Simulation summary

When one impact of a neutral 50 eV Ar atom on pristine (-111) facet of m-HfO2 (incident along the normal, on a line that passes 0.80 Å from O 1.2 Å below the top and 1.59 Å from Hf 1.2 Å below the top, slab at 0 K, at the moment of the greatest force on the projectile) is calculated with RPBE on r²SCAN geometries (remark: not checked against measurements; one trajectory, not a mean), the potential energy referenced to the undisturbed surface and a distant projectile is 22.21 eV.
We ran r²SCAN+rVV10 on r²SCAN geometries on one impact of a neutral 25 eV Ar atom on Si(100)-(2×1), with one F on each dimer atom (incident along the normal, on a line that passes 1.28 Å from F 1.5 Å above the top and 1.26 Å from Si at the top, slab at 0 K, at the moment of the greatest force on the projectile) (remark: not checked against measurements; one trajectory, not a mean) and found that its potential energy referenced to the undisturbed surface and a distant projectile is 4.40 eV.
We ran RPBE on r²SCAN geometries on one impact of a neutral 4 eV Xe atom on adsorbate-free Pt(111) (incident at 45° from the normal, on a line that passes 1.17 Å from Pt at the top and 1.94 Å from Pt at the top, slab at 0 K, at the moment of the greatest force on the projectile) (remark: not checked against measurements; one trajectory, not a mean) and found that its potential energy referenced to the undisturbed surface and a distant projectile is 2.59 eV.
When one impact of a neutral 5 eV Ar atom on graphite cut parallel to the (0001) plane (incident at 60° from the normal, on a line that passes 1.38 Å from C at the top and 1.31 Å from C at the top, slab at 0 K, at the moment of the greatest force on the projectile) is calculated with PBEsol on r²SCAN geometries (remark: not checked against measurements; one trajectory, not a mean), the potential energy referenced to the undisturbed surface and a distant projectile is 0.88 eV.